r²SCAN+D3(BJ) gives Se substituting for Br in demicheleite-(Br) (BiSBr) (Pnma) (1 in 8) a cell spin magnetic moment of 0.999 μB and a maximum local spin moment of 0.488 μB.
hybrid DFT (HSE06) predicts that the Bi_Si defect (next to 6 Pt and 3 Zr) in Zr3Pt4Si4 (zirconium platinum silicide) (C2/m) (1 in 12) (remark: doubtful: it includes the strain energy of another functional's geometry) has a substitution energy of 3.1 eV.
PET-OMat-S (machine-learned potential) predicts that PbCdSnS3 (lead cadmium tin sulfide) (P3m1) has a B0 of 57 GPa.
DFT (r2SCAN) predicts that intermetallic Ir6Zn3Al2Ga (Cmmm) has a theoretical density of 15.10 g cm⁻³, an average nearest-neighbor distance of 2.583 Å, a lattice constant a of 4.238 Å, a unit cell dimension b of 12.72 Å, a lattice parameter c of 6.012 Å and an average distance d_avg from Al to the 8 nearest atoms of 2.581 Å.
GW (G0W0 from r²SCAN) gives Sr2CaAs2O8 (R-3m) a calculated bandgap energy of 7.0 eV.
MACE-MPA-0 (machine-learned potential) gives iron dinitride(010) (Pnnm) (4.6 Å film) an E_surf of 0.7 J/m².
DFT-PBEsol gives vanadium monosulfide(110) (Pnma) (8.3 Å film) a work function Φ of 4.3 eV.
DFT-PBEsol predicts that Fr2Na3Br5 (francium sodium bromide) (C2/m) has a B0 of 16 GPa.
hybrid DFT (HSE06) gives dititanium carbide (P-62m) (remark: doubtful: it includes the strain energy of another functional's geometry) a formation enthalpy of -0.5 eV per atom.
HISS predicts that intermetallic ScAgGa(100) (Immm) (8.9 Å film) has a work function Φ of 4.4 eV.
PET-OMat-S (machine-learned potential) predicts that intermetallic Mg3Zn2In(110) (P4/mmm) (9.2 Å film) has an E_surf of 0.6 J/m².
DFT-PBEsol predicts that In4GaPSb4 (Cm) has a lowest optical phonon frequency at Γ (imaginary shown as negative) of 35.73 1/cm.
DFT-PBEsol gives intermetallic CoPt(11-20) (R3m) (5.3 Å film) a work function Φ of 5.0 eV.
MS1 gives the Hf_Nb defect in beta-niobium subcarbide (1 in 18) a density of states N(E) averaged over approximately EF ± 0.4 eV of 0.494 states/eV per atom.
MACE-MPA-0 (machine-learned potential) gives La2Ni4AsPN2 (Amm2) a B0 of 119 GPa.
DFT-PBEsol predicts that the Vac_Si^{0} defect (site 6 of 11) in Ge4Si11C (Pm) (32-atom cell, from the pure elements) has a formation energy E_f of 1.5 eV.
hybrid DFT (HSE06) predicts that the Hf_Sc defect in scandium digermanide (C2/c) (1 in 10) has a substitution energy of 0.1 eV.
PET-OMat-S (machine-learned potential) gives the Zr_i^{0} defect in Zr3TaSe7Te (Cm) (36-atom cell, from the pure elements) (remark: doubtful: it includes the strain energy of another functional's geometry) a formation energy E_f of -1.5 eV.
hybrid DFT (HSE06) predicts that a neutral S vacancy (site 5 of 5) in MgZn7S5Se3 (Cm) (32-atom cell, from the pure elements) (remark: doubtful: it includes the strain energy of another functional's geometry) has a formation energy E_f of 3.9 eV.
HSEsol predicts that the (10-10) surface of Y3PdAl3Si2 (P-62m) (5.9 Å film) has a calculated bandgap energy of 0.0 eV.
r²SCAN+rVV10 gives the Vac_Te^{0} defect (site 5 of 5) in Cd2Zn3Te5 (cadmium zinc telluride) (Cm) (30-atom cell, from the pure elements) (remark: doubtful: it includes the strain energy of another functional's geometry) a formation energy E_f of 2.9 eV.
DFT-PBEsol gives intermetallic PdAu2Sn2 (C2/c) a V/N of 19 A^3/atom.
DFT (LDA) gives CdMg4ZnO6 (cadmium magnesium zinc oxide) (Cm) a calculated largest spacing between adjacent energy levels near the Fermi level of 1.851 eV and a calculated E_LUMO − E_HOMO of 1.851 eV.
DFT (r2SCAN) gives intermetallic RhCo2Ni(100) (I4/mmm) (7.1 Å film) a net magnetic moment μ of 1.5 μB/atom.